First-principles data

With LDA on r2SCAN+rVV10 geometries, we obtain for a free-standing (-111) film of 5 cation layers cut from monoclinic (P21/c) ZrO2 (with 6 H2O taken up on each face per 44 Å² cell) (remark: not checked against measurements) a ΔE vs. bulk m-phase (P21/c) and free H2O at 0 K of -417.3 meV per cation.
With HSE06 on r2SCAN+rVV10 geometries, we obtain for a free-standing (010) slab of polar orthorhombic (Pca21) HfO2 with 4 cation layers (P ∥ c, 2 H2O(ads) per face, 26 Å² cell) (remark: not checked against measurements) a ΔE vs. bulk m-phase (P21/c) and free H2O at 0 K of 41.5 meV per cation and a bulk energy difference ΔE, parent phase minus monoclinic (P21/c) phase of 72.4 meV per cation.
Calculations on a slab model of the tetragonal Hf0.5Zr0.5O2 (101) surface (P42/nmc, free-standing, 3 cation layers) (4 H2O adsorbed on each side of the slab per 45 Å² cell, Hf and Zr on alternating planes, indexed to a 3.6 × 3.6 × 5.2 Å bulk cell) with LDA on r2SCAN+rVV10 geometries (remark: not checked against measurements; it may have no barrier to the lower form; only metastable) yield a ΔE vs. bulk m-phase (P21/c) and free H2O at 0 K of -226.3 meV per cation.